1. thallium silver sulfide TlAgS2 (No. 13), (010) surface plane: r2SCAN surface formation energy 0.19 J/m²